First-principles data

Compound; System; Functional; Remark; Result
clean (110) surface of tungsten; "reaction [C6H5N]H* + SiH3(NSi2H6) → [C6H5N]SiH3* + disilazane at a full inhibitor layer of aniline (bound by aniline → C6H6N* + ½ H2; 2.7 per nm²), 1.48 nm² surface unit cell"; r2SCAN+rVV10; "not checked against measurements; other bonds change too"; "ΔEr for forming the adsorbed products from the non-interacting reactants -1.52 eV; reaction energy from the separated reactants to the separated products -0.90 eV"
(0001) face of 4H-SiC with a single hydrogen atom on every outermost silicon; reaction Si-H* + Ru(PhEt)(Et-chd) → Si-Ru(Et-chd)(PhEt·H)* (Ru(PhEt)(Et-chd) = (1-ethyl-1,4-cyclohexadiene)(ethylbenzene)ruthenium), 0.98 nm² surface unit cell; ωB97M-V//r2SCAN+rVV10; "not checked against measurements; on the hexagonally stacked one of this polytype's two terraces"; ΔEr for forming the adsorbed products from the non-interacting reactants 1.81 eV
amorphous HfO2 surface bearing 6.7 OH groups per nm²; "reaction [C4H9S]* + Y(MeCp)3 → MeCp* + [C4H9S]Y(MeCp)2 (Y(MeCp)3 = tris(methylcyclopentadienyl)yttrium) at a full inhibitor layer of butanethiol (bound by BuSH + OH* → C4H9S* + H2O; 3.3 per nm²), 1.19 nm² surface unit cell"; optB88-vdW//r2SCAN+rVV10; "not checked against measurements; in the adsorbed product the ligand only bridges to the surface; one patch of a glass that a learned potential made"; ΔEr for forming the adsorbed products from the non-interacting reactants -0.50 eV
clean C54-TiSi2(001); reaction Ru(C6H6)(chd) → Ru(C6H6)* + chd* (Ru(C6H6)(chd) = (benzene)(1,3-cyclohexadiene)ruthenium), 1.57 nm² surface unit cell; RPBE//r2SCAN+rVV10; "not checked against measurements; the slab has a lower form"; ΔEr for forming the adsorbed products from the non-interacting reactants -2.06 eV
pristine cubic TaN(100), distorted; "reaction Hf(NMe2)4 → C8H23HfN4* + H* (by C-H scission, with the H going to the surface's N; Hf(NMe2)4 = tetrakis(dimethylamido)hafnium), 1.54 nm² surface unit cell"; optB88-vdW//r2SCAN+rVV10; "not checked against measurements; a structure isn't fully relaxed; its electronic state is in doubt; the ideal slab's distortion is peculiar to this cell"; ΔEr for forming the adsorbed products from the non-interacting reactants -2.54 eV
amorphous SiO2 surface bearing 4.1 OH groups per nm²; "reaction O-[C3H9Si]* + ZrCp(NMe2)3 → O-Zr(C5H5)(NMe2)2* + [C3H9Si]NMe2 (ZrCp(NMe2)3 = (cyclopentadienyl)tris(dimethylamido)zirconium) at a full inhibitor layer of (dimethylamino)trimethylsilane (bound by SiMe3(NMe2) + H* → SiC3H9* + C2H7N; 2.8 per nm²), less one molecule per cell,, 1.45 nm² surface unit cell"; ωB97M-V//r2SCAN+rVV10; "not checked against measurements; one patch of a glass that a learned potential made; the slab has a lower form"; reaction energy from the separated reactants to the separated products -0.01 eV
native cobalt oxide, modelled as wurtzite CoO(0001) with 5.7 bridging OH/nm²; "reaction [C4H9O3P]* + MoO2Cl2 → Cl* + [C4H9O3P]MoO2Cl* at a full inhibitor layer of butylphosphonic acid (bound by BuPO3H2 → PC4H10O3* + H*; 2.8 per nm²), less one molecule per cell,, 1.40 nm² surface unit cell"; HSE06-D3(BJ)//r2SCAN+rVV10; "not checked against measurements; other bonds change too"; ΔEr for forming the adsorbed products from the non-interacting reactants -2.05 eV
amorphous Al2O3 surface bearing 7.2 OH groups per nm²; "reaction [C2H3O2]* + MoO2(acac)2 → acac* + [C2H3O2]MoO2(acac)* (MoO2(acac)2 = bis(acetylacetonato)dioxomolybdenum) at a full inhibitor layer of acetic acid (bound by AcOH + OH* → C2H3O2* + H2O; 5.4 per nm²), less one molecule per cell,, 1.11 nm² surface unit cell"; ωB97M-V//r2SCAN+rVV10; "not checked against measurements; one patch of a glass that a learned potential made; the reference layer relaxed to a lower form; the slab has a lower form"; ΔEr for forming the adsorbed products from the non-interacting reactants 0.29 eV
bare Co(0001); reaction Ru(acac)2(CO)2 → Ru(acac)2(CO)* + CO* (Ru(acac)2(CO)2 = bis(acetylacetonato)dicarbonylruthenium), 1.47 nm² cell; r2SCAN+rVV10; not checked against measurements; ΔEr for forming the adsorbed products from the non-interacting reactants -3.13 eV
H-passivated Si(110) with a single H bonded to every outermost Si atom; reaction Si-H* + Hf(MeCp)2Me(OMe) → Si-Hf(MeCp)2(OMe)* + CH4 (Hf(MeCp)2Me(OMe) = methoxo(methyl)bis(methylcyclopentadienyl)hafnium), 1.25 nm² surface unit cell; rev-vdW-DF2//r2SCAN+rVV10; not checked against measurements; "ΔEr for forming the adsorbed products from the non-interacting reactants -0.61 eV; reaction energy from the separated reactants to the separated products -0.44 eV; ΔE_rxn (separated reactants → separated products, surface annealed) -0.66 eV; E_des of the gaseous product 0.17 eV"
Cu2O(100) with 5.6 bridging OH per nm² (a model of copper's native oxide), carrying the product of Mo(cht)(CO)3 → Mo(cht)(CO)2* + CO; reaction Mo(cht)(CO)2* + H2 → Mo(cht)(CO)(H2)* + CO, 1.43 nm² surface unit cell; optB88-vdW//r2SCAN+rVV10; not checked against measurements; "ΔEr for forming the adsorbed products from the non-interacting reactants 1.11 eV; reaction energy from the separated reactants to the separated products 1.53 eV; E_des of the gaseous product 0.42 eV"
clean (100) surface of TiN; "reaction [C7H6O]* + Ru(tmm)(CO)3 → [C7H6O]Ru(tmm)(CO)2* + CO (Ru(tmm)(CO)3 = tricarbonyl(trimethylenemethane)ruthenium) at a full inhibitor layer of benzaldehyde (bound by benzaldehyde → benzaldehyde*; 2.2 per nm²), less one molecule per cell,, 1.78 nm² surface unit cell"; rev-vdW-DF2//r2SCAN+rVV10; not checked against measurements; ΔEr for forming the adsorbed products from the non-interacting reactants 0.51 eV